Q: What does r2SCAN+rVV10 with PBEsol's Born charges and ε∞ give for TiO2:Gd (rutile, 2 Gd_Ti + 1 V_O in 16 f.u.) (lowest-energy configuration found, relaxed to zero stress, space group P1, ideal rutile axes with a ≤ b, single domain at 0 K and constant strain) (remark: this method missed its lab check; the rutile cell is partly reconstructed; the rutile cell can't hold a distortion that may lower it; the field probably drives it into or near another form; the cell is polar, so this may be a frozen ferroelectric's response; undoped rutile TiO2 comes out much too soft)?
A: The large-signal permittivity along c over ±1 MV/cm is 201, the polarization change ΔP from 0 to 1 MV/cm along the stiffer of the ±c directions is 8.56 μC/cm2, the volumetric energy density stored at a c-axis bias of 1 MV/cm of the stiffer polarity is 4.12 J/cm³, the induced polarization at 1 MV/cm in the softer direction along the c axis is 26.90 μC/cm2 and the energy stored per unit volume at 1 MV/cm with the field along c in the more easily polarised sense is 15.28 J/cm³.

Q: What does r²SCAN give for a Ga atom (bonded to 5 O at 1.87 to 1.97 Å) in amorphous In-Ga-Zn oxide (In:Ga:Zn = 2:2:1) (defect-free, quenched sample 6) (remark: such values missed their lab check; a learned potential made the glass)?
A: The ⁷¹Ga quadrupolar coupling constant C_Q is 16.2 MHz and the η (EFG) is 0.20.

Task: estimate the r2SCAN+rVV10 + harmonic transition-state theory on rescaled rev-vdW-DF2 geometries and vibrations result for inward diffusion of B at the Mo(110) surface (1.8 B atoms/nm², from its most stable site up to 2.15 Å deep to that 2.15 to 4.3 Å deep) (remark: not checked against measurements).
Answer: base-10 logarithm of the rate constant in s⁻¹ at 200 °C -7.3, base-10 logarithm of the rate constant in s⁻¹ at 300 °C -3.7 and base-10 logarithm of the rate constant in s⁻¹ at 400 °C -1.1

Q: What does PBEsol on HSE06 geometries give for a defect pair of a B-on-Si substitution and a missing N atom in beta-trisilicon tetranitride (charge -1, spin 1/2, on the N site with 3 Si at a mean 1.73 Å, about Cs symmetry, nucleus: N with 3 Si at 1.71 to 1.81 Å, 1.81 Å from the atom with the most spin, mean of 2 alike) (remark: this charge is never the stable one)?
A: The a_iso(¹⁴N) is 10.1 MHz, the ¹⁴N anisotropic hyperfine constant b (A∥ = a + 2b) is 0.55 MHz, the ¹⁴N NQCC is -2.13 MHz and the net spin within the atom's Voronoi cell is 0.015 electrons.

Q: What does RPBE//rev-vdW-DF2 give for CH3CH2CH adsorbed on Si-terminated HfSi(210) (axes b < c < a) (remark: the same calculation in rev-vdW-DF2 missed its lab check)?
A: The E_form using CH4 gas and H2 gas as references is 2.66 eV.

Q: What does HSE06 give for Ti_P substitutional impurity in free-standing 2D black phosphorus (phosphorene)?
A: The equilibrium charge state at midgap is 0.00 e and the only stable charge state q is 0.00 e.

Q: What does r2SCAN-D4//PBE0-D3(BJ) give for the gas-phase reaction Sc(nPr)3 → ScH(nPr)2 + propene (remark: not checked against measurements)?
A: The ΔrH(298 K) is 112.9 kJ mol⁻¹.

Q: What does HISS give for La on Hf's site in monoclinic HfO2 (P21/c) (net spin 1 μB at charge 0 and 0 μB at charge -1) (remark: such values missed their lab check)?
A: The full width at half maximum of the emission band at 0 K for electron capture at charge 0 is 0.64 eV.